{"compound": "the gas-phase reaction Ti(OEt)4 → TiH(OEt)3 + MeCHO", "method": "r²SCAN-D4//PBE0-D3(BJ)", "remark": "not checked against measurements; the saddle lies below the separated products", "single-step barrier height in enthalpy at 298 K [kJ mol⁻¹]": 203.6}
{"compound": "gas-phase reaction CH3CH2SH + cyclo[OSiH2OSiH2OSiH2] → CH3CH2SSiH2OSiH2OSiH2OH", "system": "second reactant: a molecular model of a siloxane ring of three Si; surface modeled: silica", "method": "CCSD(T)//ωB97X-D3(BJ)", "remark": "not checked against measurements", "enthalpic barrier at 298 K from infinitely separated reactants along the singlet reaction path [kJ mol⁻¹]": 137.4}
{"compound": "gas-phase reaction Si(CH3)3(OC(CF3)(CHC(CF3)(O))) → Si(CH3)3(OH) + CF3CCC(CF3)O", "method": "optB88-vdW//PBE0-D3(BJ)", "remark": "the same calculation in ωB97M-V missed its lab check on main-group barriers", "activation enthalpy of an individual reaction step at 298 K [kJ mol⁻¹]": 290.6}
{"compound": "the gas-phase abstraction Cu(iPr-amd) + CH3 → Cu(CH3CH(CH2)NC(CH3)NCH(CH3)CH3) + CH4", "system": "iPr-amd: N,N'-diisopropylacetamidinate", "method": "PW6B95-D3(BJ)//ωB97X-D3(BJ)", "remark": "the same calculation in ωB97M-V missed its lab check on activation energies", "enthalpy of activation at 298 K (doublet pathway, from separated reactants) [kJ mol⁻¹]": 24.9}
{"compound": "gas-phase reaction PH2(OMe) → PH3 + HCHO", "method": "CCSD(T)//PBE0-D3(BJ)", "remark": "not checked against measurements", "single-step barrier height in enthalpy at 298 K [kJ mol⁻¹]": 309.6}
{"compound": "gas-phase reaction YH3 + NH3 → YH2(NH2) + H2", "method": "ωB97M-V//PBE0-D3(BJ)", "remark": "not checked against measurements; the reactants first form a complex; the barrier from the reactants' complex may be much higher", "ΔH^‡ at 298 K for one step, referenced to isolated reactants [kJ mol⁻¹]": -72.4, "one-step free-energy barrier at T = 298 K and p = 1 bar, measured from the isolated reactants [kJ mol⁻¹]": -31, "one-step free-energy barrier at T = 500 K and p = 1 bar, measured from the isolated reactants [kJ mol⁻¹]": -2, "one-step free-energy barrier at T = 700 K and p = 1 bar, measured from the isolated reactants [kJ mol⁻¹]": 25}
{"compound": "homogeneous gas-phase silylation step MoO2Cl2 + SiHCl3 → MoO2(SiCl3)Cl + HCl", "method": "CCSD(T)//ωB97X-D3(BJ)", "remark": "not checked against measurements; its basis overbinds saddles with such heavy atoms, so the barrier is probably too low", "enthalpic barrier at 298 K from infinitely separated reactants along the singlet reaction path [kJ mol⁻¹]": 173.5}
{"compound": "the gas-phase ligand exchange ScBr3 + SiH2Cl2 → ScBr2Cl + SiH2BrCl", "method": "ωB97M-V//ωB97X-D3(BJ)", "remark": "not checked against measurements", "enthalpic barrier at 298 K from infinitely separated reactants along the singlet reaction path [kJ mol⁻¹]": 11.6}
{"compound": "gas-phase reaction Ta(NtBu)Et3 → Ta(NtBu)HEt2 + C2H4", "method": "ωB97M-V//PBE0-D3(BJ)", "remark": "not checked against measurements; the saddle lies below the separated products", "single-step barrier height in enthalpy at 298 K [kJ mol⁻¹]": 113.2, "single-step Gibbs free energy barrier at 298 K and 1 bar [kJ mol⁻¹]": 120, "single-step Gibbs free energy barrier at 500 K and 1 bar [kJ mol⁻¹]": 123, "single-step Gibbs free energy barrier at 700 K and 1 bar [kJ mol⁻¹]": 125}
{"compound": "gas-phase reaction Bi(OiPr)3 + NH3 → Bi(NH2)(OiPr)2 + iPrOH", "method": "CCSD(T)//PBE0-D3(BJ)", "remark": "not checked against measurements; the barrier from the reactants' complex may be much higher", "ΔH^‡ at 298 K for one step, referenced to isolated reactants [kJ mol⁻¹]": 49.0}
{"compound": "gas-phase reaction Ru(Me-amd)2 + H2O → Ru(OH)(Me-amd) + HMe-amd", "system": "Me-amd: N,N'-dimethylacetamidinato", "method": "ωB97M-V//PBE0-D3(BJ)", "remark": "not checked against measurements; the saddle lies below the separated products; the barrier from the reactants' complex may be much higher", "ΔH^‡ at 298 K for one step, referenced to isolated reactants [kJ mol⁻¹]": 14.6, "one-step free-energy barrier at T = 298 K and p = 1 bar, measured from the isolated reactants [kJ mol⁻¹]": 61, "one-step free-energy barrier at T = 500 K and p = 1 bar, measured from the isolated reactants [kJ mol⁻¹]": 93, "one-step free-energy barrier at T = 700 K and p = 1 bar, measured from the isolated reactants [kJ mol⁻¹]": 125}
{"compound": "gas-phase reaction Ru(acac)3 + H2O → Ru(OH)(acac)2 + Hacac", "system": "acac: acetylacetonato", "method": "r²SCAN-D4//PBE0-D3(BJ)", "remark": "not checked against measurements; the saddle lies below the separated products; the barrier from the reactants' complex may be much higher", "ΔH^‡ at 298 K for one step, referenced to isolated reactants [kJ mol⁻¹]": 88.3}
{"compound": "gas-phase reaction GeMe3(NEt2) → GeMe3(NHEt) + C2H4", "method": "PBE0-D3(BJ)", "remark": "not checked against measurements", "single-step barrier height in enthalpy at 298 K [kJ mol⁻¹]": 252.1, "ΔS‡ (298 K, 1 bar), one step [J/(mol K)]": -5}
{"compound": "gas-phase reaction Al(EtCp)(CH3)2 → AlH(CH3)2 + cyclo[C(CHCH3)CHCHCHCH]", "method": "CCSD(T)//PBE0-D3(BJ)", "remark": "the same calculation in ωB97M-V missed its lab check on main-group barriers; the saddle lies below the separated products; a bond opens before this saddle, over an unknown barrier", "activation enthalpy of an individual reaction step at 298 K [kJ mol⁻¹]": 165.2}
{"compound": "gas-phase reaction Ni(dmamp)2 + HF → NiF(dmamp) + Hdmamp", "system": "dmamp: 1-dimethylamino-2-methyl-2-propoxo", "method": "ωB97M(2)//PBE0-D3(BJ)", "remark": "not checked against measurements; the saddle lies below the separated products; far from the other functionals; a ground state's spin is unsure; the reactants first form a complex; the products need a change of spin; the barrier from the reactants' complex may be much higher", "ΔH^‡ at 298 K for one step, referenced to isolated reactants [kJ mol⁻¹]": 11.4}
{"compound": "gas-phase reaction ZnH(OEt) → ZnH(OH) + C2H4", "method": "PBE0-D3(BJ)", "remark": "not checked against measurements", "single-step barrier height in enthalpy at 298 K [kJ mol⁻¹]": 247.2, "ΔS‡ (298 K, 1 bar), one step [J/(mol K)]": 2}